amorphous mixed oxide of indium, gallium and zinc in the atomic proportions 1:2:1, O atom (bonded to 1 In, 2 Ga and 1 Zn at 1.87 to 2.25 Å), undefected host, quenched structure no. 6; LAK on r2SCAN geometries (remark: such values missed their lab check; a learned potential made the glass); ¹⁷O quadrupolar coupling constant C_Q: 1.63 MHz
amorphous InGaZnO4 (cooled at 3 K/ps), Zn atom (bonded to 5 O; 3.71 Å from the defect) at an O vacancy (charge +2; the missing O was bonded to 2 In, 1 Ga and 1 Zn; nearest metals Zn at 2.3 Å, Ga at 2.3 Å, In at 2.4 Å, In at 2.4 Å and Zn at 3.7 Å); LAK on r2SCAN geometries (remark: such values missed their lab check; a learned potential made the glass); ⁶⁷Zn quadrupole coupling constant (C_Q): -14.9 MHz
SiI₃* → SiI₂* + I* on the Ni-terminated δ-Ni₂Si(100) surface (b < a < c setting) with 13.4 Si/nm² preadsorbed, slab cell with a surface area of 1.05 nm²; RPBE//rev-vdW-DF2 (remark: the surface itself rearranges); energy barrier for the surface reaction from the adsorbed initial state: 0.67 eV; reverse activation barrier from the separately adsorbed products: 1.16 eV
adsorbate-free W(110), Cl atom (bonded to 3 W of the surface; one of 2 alike) of the adsorbed product of the step WCl4* → WCl3* + Cl* (earlier: WCl5 dissociates at its bond to Cl), areal coverage of 0.88 per square nanometer; RPBE ΔSCF on r2SCAN+rVV10 geometries (remark: its lab check passed, but had no case like this; the product may have lower forms); BE(Cl 2p3/2) relative to the Fermi edge with single-line experimental calibration: 199.62 eV
Ga- and V-codoped o-HfO₂ (Pca2₁), Ga at 9.38% and V at 9.38% of the cation sublattice, stress-free, one Hf₂₆Ga₃V₃O₆₄ SQS, monodomain, 1 = long axis, 3 = polarization direction with fluorite as the nonpolar reference; r2SCAN+rVV10 (remark: not checked against measurements); elastic constant C11: 237 GPa; elastic constant C22: 360 GPa; elastic constant C33: 368 GPa; elastic constant C23: 131 GPa; elastic constant C13: 69 GPa; elastic constant C12: 97 GPa
reaction RhCp(CO)2* → Rh(CO)2* + (Cp)* on Rh(211) precovered with 7.9 NH per nm², slab cell with a surface area of 1.78 nm²; optB88-vdW//rev-vdW-DF2 (remark: the same calculation in rev-vdW-DF2 missed its lab check on clean surfaces' barriers; the clean surface's value is doubtful); ΔEa,app (covered − clean), with gas-phase reference states: 2.47 eV
aqueous-phase deprotonation step [Sn(C₆H₄O₂)(OH)₂(H₂O)₂] → [Sn(C₆H₄O₂)(OH)₃(H₂O)]⁻ + H⁺, ligand, in any protonation state: catecholate; PBE0-D3(BJ)/SMD//B3LYP-D4 with 12 explicit outer waters (remark: the same calculation in ωB97M-V/SMD missed its lab check; the method's mean absolute error on like measurements is 2.2 log units); ionisation constant pKa at 25 °C: 3.9
CH3CH(CH3)NCCH3 adsorbed on Al-terminated NiAl(100); rev-vdW-DF2; smallest bond length between C of the adsorbate and Al of the surface: 2.07 angstrom; smallest bond length between N of the adsorbate and Al of the surface: 2.00 angstrom; maximum C–C bond distance in the adsorbate: 1.53 angstrom; longest carbon-nitrogen bond length in the adsorbate: 1.55 angstrom
orthorhombic antipolar Hf₀.₅Zr₀.₅O₂ (space group No. 61, Pbca) containing germanium on 6.25% and cerium on 6.25% of its cation sites, relaxed lattice parameters and positions (zero stress), one Hf₁₄Zr₁₄Ge₂Ce₂O₆₄ SQS, no configurational averaging; r2SCAN+rVV10; CN_eff(Ge): 5.8; average bond distance of Ge to its bonded neighbors: 1.952 angstrom; CN_eff(Hf): 6.8; average bond distance of Hf to its bonded neighbors: 2.134 angstrom; CN_eff(Zr): 6.8; average bond distance of Zr to its bonded neighbors: 2.147 angstrom
non-crystalline MgSiO₃, one H2O molecule, solute at rest in its lowest-energy site in one amorphous cell, centred 1.61 Å from the nearest atom of the solute-free host, minimum solute–host separation r(H–O) = 1.29 Å; r2SCAN+rVV10 (remark: a learned potential made the glass; bonds of the glass change; for the intact gas, which may also react with the glass); ω_harm of the guest (highest mode, fixed host): 3730 cm-1; 2nd largest harmonic wavenumber of the guest species with the host immobilized: 1610 cm-1; ω_harm of the guest (3rd highest mode, fixed host): 1520 cm-1; 4th highest harmonic eigenfrequency of the guest with the glass immobilised: 1210 cm-1; 5th highest harmonic eigenfrequency of the guest with the glass immobilised: 910 cm-1; 6th highest harmonic eigenfrequency of the guest with the glass immobilised: 700 cm-1
solid Al₂O₃ (space group R-3c), etch reaction 1/2 Al2O3(s) + 3 HCl(g) + THF(g) → AlCl3(THF)(g) + 1.5 H2O(g); rev-vdW-DF2//r2SCAN+rVV10 (remark: only r2SCAN+rVV10 has a lab check's verdict); overall reaction energy per removed atom: -0.13 eV
subsurface interstitial H under the Al-terminated Al3Ti(110) surface, 1.4 H atoms/nm², most stable site 2.15 to 5 Å deep; RPBE on rescaled rev-vdW-DF2 geometries (remark: the same calculation in rev-vdW-DF2 missed its lab check on pure metals); hydrogen absorption energy E_abs referenced to gas-phase 1/2 H₂ (negative values are exothermic): 0.25 eV; relative energy vs. surface H: 0.25 eV